Simulation summary

compound & case & theory & remark & lowest principal value of the saddle's elastic dipole less the ground state's orientation average (positive if it expands the crystal) [eV] & middle principal value of the saddle's elastic dipole less the ground state's orientation average (positive if it expands the crystal) [eV] & highest principal value of the saddle's elastic dipole less the ground state's orientation average (positive if it expands the crystal) [eV] \\
\hline
anatase (TiO$_{2}$) & chromium interstitial migration, path: the lowest for long-range travel, charge +3 & DFT-r2SCAN & a rival form or path lies close; the supercell may bias an open shell's anisotropy; not checked against measurements & -9.4 & -1.4 & 4.8 \\